orthorhombic TiPtSi2 (100) in #31 (3.5 Å thick) was studied in SevenNet-l3i5 (machine-learned potential), where its E_surf equals 1.31 J/m^2.
Within GGA-PBEsol, orthorhombic ordered TaAs0.5P0.5 (100) in #44 (5.0 Å thick) is found to have an E_surf of 2.74 J/m^2.